First-principles data

When F-43m AlP with [Mg_Al] = 1.5×10²¹ cm⁻³ (6.25% of Al sites) (periodic charge-neutral doping, pristine r2SCAN lattice constants, SOC not included) is calculated with r2SCAN (remark: the same calculation in HSE06 missed its lab check), the computed change in the band gap (undoped host with as many holes in jellium) is 0.053 eV, the optical effective mass (undoped host with as many holes in jellium) is 0.672 m_e and the unscreened plasma energy (undoped host with as many holes in jellium) is 1.77 eV.

We ran RPBE//rev-vdW-DF2 on Si₂Cl₆(ads) → SiCl₂SiCl₃(ads) + Cl(ads) on NbSi₂(10-12) (Si termination, F precoverage 13.7 nm⁻²) (cell cross-section 1.53 nm^2) (remark: the surface itself rearranges; may include a further rebuilding of the surface; the reactant is unbound in this method, so this means little) and found that its activation barrier from the adsorbed reactant is 2.62 eV.

When a regular Si-Si bond with added NH (charge 0; 1.2 Å into the Si from the interface; nearest its centre are N at 0.2 Å, H at 1.1 Å and Si at 1.6 Å) in a stack of atomistic model 3 of SiO₂ on the (001) surface of silicon is calculated with PBEsol on HSE06 geometries (remark: atoms' shifts narrowly missed their lab check; one small model of the interface), the initial-state Si 2p binding-energy shift caused by the defect (one atom 3.8 Å from the defect's centre) is 0.01 eV, the initial-state Si 2p binding-energy shift caused by the defect (one atom 3.9 Å from the defect's centre) is 0.02 eV, the initial-state Si 2p binding-energy shift caused by the defect (mean over 2 atoms 4.0 Å from the defect's centre) is 0.13 eV, the initial-state O 1s binding-energy shift caused by the defect (one atom 4.2 Å from the defect's centre) is 0.11 eV, the initial-state Si 2p binding-energy shift caused by the defect (one atom 4.3 Å from the defect's centre) is 0.06 eV and the initial-state Si 2p binding-energy shift caused by the defect (one atom 4.8 Å from the defect's centre) is -0.03 eV.

We ran r2SCAN+rVV10 on a shorted capacitor of polar (Pca21) Hf0.5Zr0.5O2 (001) between ZrN(001) electrodes (8 cation planes thick, ordered alloy, rock-salt ZrN strained to fit the film, abrupt single-domain model, polarization counted from cubic fluorite, planes counted from the interface that the polarization points away from) (remark: not checked against measurements) and found that its out-of-plane polar cation-anion offset in cation plane 2 is 0.35 Å, its out-of-plane polar cation-anion offset in cation plane 3 is 0.28 Å, its out-of-plane polar cation-anion offset in cation plane 4 is 0.29 Å, its out-of-plane polar cation-anion offset in cation plane 5 is 0.29 Å, its out-of-plane polar cation-anion offset in cation plane 6 is 0.28 Å and its out-of-plane polar cation-anion offset in cation plane 7 is 0.28 Å.

When a complex of a substitutional Hf impurity at the In site and a substitutional N impurity at the O site in cubic indium(III) oxide (charge 0, on the In site with 6 O at 2.13 to 2.23 Å, atom: In with 1 N at 2.13 Å and 5 O at 2.17 to 2.27 Å, 2.1 Å from the defect) is calculated with r2SCAN, the Bader charge of In (ground state) is 1.87 e and the change in the Bader charge of In (from the perfect crystal) is -0.06 e.

We ran r2SCAN on Al on Zn's site next to interstitial H in zinc-blende ZnS (F-43m) (charge 0, C3v symmetry, local vibrational mode: the 4th highest of 5, in a phonon gap) and found that its share of the mode's kinetic energy (on an S 2.31 Å from the defect's Al, the 2nd highest in share of 3 such) is 0.05 and its share of the mode's kinetic energy (on an S 2.31 Å from the defect's Al, the 3rd highest in share of 3 such) is 0.05.

We ran HSE06 on r2SCAN geometries on a hydroxyl's O at interstitial H (charge -1; with two electrons trapped on metals) in amorphous In-Ga-Zn oxide (In:Ga:Zn = 2:2:1) (remark: such values missed their lab check; a learned potential made the glass; some sites may ionize in a larger cell; some sites aren't minima in HSE06; some sites include a lasting rearrangement of the glass; most sites are probably less stable than at charge +1) and found that its size of the quadrupole coupling C_Q of ¹⁷O (mean over 33 sites) is 5.44 MHz, its size of the quadrupole coupling C_Q of ¹⁷O (lowest of 33 sites) is 1.85 MHz, its size of the quadrupole coupling C_Q of ¹⁷O (highest of 33 sites) is 7.29 MHz, its scatter (1σ) of the size of the quadrupole coupling C_Q of ¹⁷O (over 33 sites) is 1.11 MHz and its size of the quadrupole coupling C_Q of ¹⁷O (mean over the 5 sites where it's bonded to 2 In) is 6.01 MHz.

When SiH2CH3 adsorbed on Si-terminated IrSi(011) (axes b < a < c) precovered with 2.5 CH2CHCH2 per nm² (1.57 nm² cell) is calculated with rev-vdW-DF2 (remark: this method missed its lab check on clean surfaces), the formation energy (against CH4(g), SiH4(g) and H2(g)) is -1.43 eV and the change in adsorption energy from the clean surface (positive if weaker) is -0.09 eV.

We ran HSE06 on an O vacancy with added Cl near the interface of orthorhombic HfO2(100) on amorphous SiO2 (0.3 Å into the orthorhombic HfO2 from interface 1) (remark: one site in one model; the passivant doesn't stay bonded at the defect; its depth differs with its charge; not checked against measurements) and found that its binding energy (positive if bound) relative to a free Cl atom (Fermi level at the VBM of orthorhombic HfO2) is 2.34 eV.

When Hf₀.₅Zr₀.₅O₂ with the monoclinic P21/c structure and dual cation substitution by Y (9.38%) and V (9.38%) (zero external stress, random alloy modelled by one Hf₁₃Zr₁₃Y₃V₃O₆₄ SQS) is calculated with r2SCAN (remark: not checked against measurements), the shortest edge of the pseudocubic cell is 5.133 Å, the middle edge of the pseudocubic cell is 5.167 Å and the longest edge of the pseudocubic cell is 5.376 Å.

When the reaction NiCl₂* → NiCl* + Cl* on Ni-terminated δ-Ni₂Si(100) (axes b < a < c) precovered with 7.6 CH₃ per nm² (cell cross-section 1.05 nm^2) is calculated with optB88-vdW//rev-vdW-DF2 (remark: this method puts whole depositions too far uphill; the surface itself rearranges; the layer rearranges into a higher form than its reference, and a lower one may exist; the search may have missed a lower arrangement of the layer), the reaction energy (each species adsorbed separately) is -0.73 eV.

When the reaction Ir(acac)* → Ir* + acac* on Ir(100) (acac: acetylacetonate) is calculated with r2SCAN+rVV10//rev-vdW-DF2 (remark: the same calculation in rev-vdW-DF2 missed its lab check; no saddle was found on the path), the energy of the proposed path's top above the adsorbed reactant is 0.90 eV.

When one Br atom captured by the N monovacancy in Ta₂N (ditantalum nitride) (P-31m) (lowest-energy V_N site, Br coordination: 6 Ta + 3 N, incl. E_f(V_N), μ_Br from HBr with H₂ released, μ_N from pure N) is calculated with PBEsol on rescaled r2SCAN geometries (remark: not checked against measurements), the solution energy (without zero-point energy) is 8.90 eV and the solution energy (with zero-point energy from r2SCAN) is 8.92 eV.

When the gas-phase reaction CoF2 + H2 → CoHF + HF is calculated with CCSD(T)//PBE0-D3(BJ) (remark: not checked against measurements; the program warned about an electronic state), the reaction enthalpy at 298 K is 95.8 kJ/mol.

When SiH₃Cl* → SiH₃* + Cl* on Br-precovered, Si-terminated tetragonal MoSi₂(112) (6.5 Br/nm²) (cell cross-section 1.24 nm^2) is calculated with rev-vdW-DF2 (remark: the layer has a lower arrangement that the search missed; the barrier may be too high, as the path starts above the reactants' lowest state; the surface itself rearranges; the layer rearranges into a higher form than its reference, and a lower one may exist), the Si-Cl distance in the transition state (breaking bond) is 2.35 Å, the magnitude of the transition state's imaginary frequency (rigid slab) is 214 cm-1, the net Bader charge on the adsorbate in the transition state is -0.18 e and the zero-point correction to the forward barrier is -0.03 eV.

We ran RPBE//rev-vdW-DF2 on the reaction Al(CH3CH(CH2)CH3)2(dmap)* → Al(CH3CH(CH2)CH3)(dmap)* + CH3CH(CH2)CH3* on Al/Cu-terminated θ-CuAl2(101) (dmap: 1-dimethylamino-2-propoxide) and found that its activation barrier from the adsorbed reactant is 1.14 eV and its energy of the transition state relative to the gas-phase reactant is 1.21 eV.